DFT results

r2SCAN run on orthorhombic In3Ir2ZrY2 (Amm2) finished: mean Bader atomic volume of yttrium = 15.1 Å³, mean Bader atomic volume of zirconium = 14.6 Å³, mean Bader atomic volume of iridium = 26.7 Å³, mean Bader atomic volume of indium = 25.9 Å³